Simulation summary

Crystal  Space group  Theory  Remark  Heat of formation [eV/atom]
CsGdCdSe3  Cmcm  PBE0  -  -1.6
K2EuGeSe5  P2_1/c  GGA-PBE  it relaxed far from the starting structure  -1.0